Calculated properties

| Crystal | Space group | Method | Mean electron mass [electron masses] |
|---|---|---|---|
| Sc4Al3N7 | R3m | HSE12s | 0.41 |